Computed values

Calculations on Ba₃SrNi₂O₈ (space group Amm2, #38) with DFT (PBEsol) yield a formation energy per atom of -1.99 eV per atom.